Simulation summary

DFT-r2SCAN gives the (010) surface of La2PbBi (Cmcm) an adsorption energy of whole N2 in r2SCAN of -0.86 eV.
DFT-r2SCAN gives MgHgSi2P4 (I-4, #82) a net moment of 0.00 μB per atom.
DFT-HSE06 gives InAlP2 (P-4m2, #115) an energy of formation of -0.52 eV per atom.
r2SCAN+rVV10 gives Ga3AlO6 (Pna21, #33) a holes' distance to the next band at their edge of 0.11 eV.
DFT-r2SCAN gives Ni4Ga3Te (R3m, #160) an energy of formation of -0.21 eV per atom.
the study of a defect (r2SCAN, against HSE06's band edges) predicts that hydrogen at an interstitial site in Ca2Sc2O5 (Pbam, #55) has a defect's formation energy in mid-gap, under the growth that favours it of 0.72 eV.
DFT-r2SCAN predicts that SrCa2B12O21 (Pmn21, #31) has a bulk modulus of 148 GPa.
DFT-r2SCAN gives hydrogen at an interstitial site in BeMoN2 (P63mc, #186) (remark: may include the filling of a band) a binding energy of one added H atom of -2.31 eV.
the study of adsorption in BEEF-vdW (on RPBE's structures) predicts that ZrPt6Sn(111) surface (Fm-3m, #225) (slab: large) has a spread of the adsorption energy of O over BEEF-vdW's ensemble of 0.19 eV.
DFT-r2SCAN predicts that a neutral missing oxygen atom in Ba2MoO5 (Pna21, #33) (in the oxygen-rich limit) has a defect formation energy of 4.23 eV.
DFT-r2SCAN gives LiPa3O8 (P-6, #174) a shear modulus of 42 GPa and a Young's modulus of 117 GPa.
DFT-r2SCAN gives RaRh2P4(110) surface (I4/mmm, #139) a work function of 2.60 eV.
DFT-r2SCAN predicts that La2Os (Pnma, #62) (spin polarisation off) has a volume of 30.7 Å³ per atom.
r2SCAN+rVV10 predicts that Cs4Mg3F10(001) surface (I4/mmm, #139) has an ionization potential of 5.87 eV.
r2SCAN+rVV10 predicts that BeGaAsTe (Pmm2, #25) has a density of 5.19 g/cm³ and a cohesive energy of 3.51 eV/atom.
an optimally tuned hybrid (PBE-based, with a spin-orbit correction) gives HfAuAl (F-43m, #216) a calculated excess of the least direct gap over the band gap, by the optimally tuned hybrid of 0.23 eV.